Simulation summary

ωB97X-D3(BJ) gives the TS of the protolysis InH2Cl(g) + H2(g) → InH3(g) + HCl(g) (S = 0 pathway) a H-Cl distance (forming bond) of 1.48 Å and a H-Cl Mayer bond order (forming bond) of 0.56.
ωB97X-D3(BJ) gives the reactant complex of the gas-phase protolysis TiCl4 + CH3C(O)OH → Ti(CH3C(O)O)Cl3 + HCl (singlet) a H-Cl distance (bond that the reaction forms) of 2.11 Å and a H-Cl Mayer bond order (bond that the reaction forms) of 0.14.
ωB97X-V predicts that the entrance-channel complex of the protolysis ReCl5(g) + CH3CH(CH3)OH(g) → Re(CH3CH(CH3)O)Cl4(g) + HCl(g) (triplet electronic state) has a H-Cl distance (bond that the reaction forms) of 2.56 Å and a H-Cl Mayer bond order (bond that the reaction forms) of 0.03.